Computed values

1. Al4As3Ga2N3 (Cm, no. 8), uniaxially strained by +1.6% along [100]: DFT (LDA) calculated band gap 0.00 eV